Simulation summary

According to HSE, InGaAlTe4 (space group I-4, no. 82) (remark: doubtful: it includes the strain energy of another functional's geometry) has an energy of mixing ΔE_mix (reference states: In2AlTe4 and Ga2AlTe4, both in space group I-42m) of -10.46 meV/atom.